SrP5 (space group P21)
functional: r²SCAN
hole mass (along b): 0.72 m_e
hole mass (at 6° from [10−1]): 2.5 m_e
hole mass (at 10° from [101]): 3.9 m_e

Mn₂PdZr₃ (space group P4/mmm, tetragonal)
functional: r²SCAN
colour CIELAB (L*): 78
colour CIELAB (a*): -3
colour CIELAB (b*): 9
colour CIELAB (C*): 9